Calculated properties

1. amorphous InGaZnO4 with a low mass density of 4.75 g cm⁻³, O atom (of a hydroxyl; neighbours Zn at 2.03 Å (which has 4 O), Zn at 2.09 Å (4 O), In at 2.15 Å (5 O); H at 0.980 Å; 0.98 Å from the defect) at interstitial H (charge +1; as a hydroxyl; nearest metals Zn at 2.4 Å, In at 2.5 Å, Zn at 2.8 Å, Zn at 2.9 Å and Ga at 3.2 Å): r²SCAN with half a core hole (remark: such values missed their lab check; a learned potential made the glass; includes a lasting rearrangement of the glass) O K-edge XANES onset shift (same atom, with defect minus without) 1.95 eV, O K-edge absorption centroid shift relative to the same atom without the defect 1.21 eV